B19 MoPt (under biaxial strain of +1.5% in the (010) plane) was studied in DFT-PBEsol, where its computed Eg equals 0.0 eV. Within hybrid DFT (HSE06), antifluorite lithium selenide is found to have a computed Eg of 3.8 eV. Within HSE06@PBE, CaCl2 [Fm-3m] (on the lattice of SrCl2) is found to have a computed Eg of 6.2 eV. Measurements on unstrained CaCl2 (Pnnm) find a band gap of 10.5 eV (single crystal, XPS and quantum yield). BN [F-43m] (+0.5% biaxial strain in the (111) plane) was studied in DFT-PBE, where its computed Eg equals 4.5 eV. Experiment gives unstrained BN (cubic, F-43m) a band gap of 6.0 eV (uncertainty 0.5 eV, X-ray emission spectra).